Crystal & Method & Remark & Result \\
\hline
H_ad–Ni_Mo complex, free-standing 2H-phase MoS$_2$ single layer & r²SCAN+rVV10 & a lower bound, as the guest's own compounds aren't counted; not checked against measurements & formation energy when neutral (Mo-rich, with Ni from fcc Ni and H from H2 gas) 4.02 eV; formation energy when neutral (S-rich, with Ni from fcc Ni and H from H2 gas) 1.25 eV \\
Se-site Zr in free-standing 2H-WSe$_2$ single layer & r²SCAN+rVV10 & not checked against measurements & formation energy of the neutral defect with hcp Zr and solid Se as references 2.52 eV \\
extra Ti atom at an interstitial site inside free-standing monolayer TiS$_3$ & hybrid DFT (HSE06) & depends on the cell's size; the same atoms are lower as another defect; not checked against measurements & E$_{form}$ of the neutral defect relative to bulk hcp Ti -0.36 eV; ΔE$_f$, neutral charge state, Ti-rich conditions -0.36 eV; ΔE$_f$, neutral charge state, S-rich conditions 4.12 eV \\
Cr adatom defect in free-standing monolayer InSe & r²SCAN+rVV10 & not checked against measurements & formation energy for charge state q = 0, with μ_Cr from body-centered cubic Cr 2.34 eV \\
cobalt adatom on free-standing single-layer 1T-HfS$_2$ & hybrid DFT (HSE06) & depends on the cell's size; a hybrid suits the metal reservoir poorly; not checked against measurements & E$_{form}$ of the neutral defect relative to bulk hcp Co 0.88 eV \\
Se-site Ru in free-standing 2H-MoSe$_2$ single layer & hybrid DFT (HSE06) & a hybrid suits the metal reservoir poorly; not checked against measurements & formation energy of the neutral defect with hcp Ru and solid Se as references 4.10 eV \\
Rh-for-Pt substitution with an adjacent Se vacancy in isolated monolayer 1T-PtSe$_2$ & rev-vdW-DF2 & depends on the cell's size; a lower bound, as the guest's own compounds aren't counted; not checked against measurements & formation energy of the neutral defect, Pt-rich, relative to face-centred cubic Rh 1.58 eV; formation energy of the neutral defect, Se-rich, relative to face-centred cubic Rh 1.14 eV \\
nitrogen adatom on free-standing single-layer 1T-ZrSe$_2$ & rev-vdW-DF2 & the same atoms are lower as another defect; not checked against measurements & defect formation energy in the neutral charge state, with the chemical potential set by N$_2$ gas 2.77 eV \\